Calculated properties

Within LAK on r2SCAN geometries, an O atom (bonded to 1 In, 1 Ga and 2 Zn; 3.30 Å from the defect) at interstitial H (charge +1; as a hydroxyl; nearest metals In at 2.6 Å, In at 2.7 Å, Ga at 3.0 Å, Ga at 3.0 Å and Zn at 3.4 Å) in amorphous InGaZnO4 (remark: such values missed their lab check; a learned potential made the glass) is found to have a C_Q(¹⁷O) of 3.39 MHz.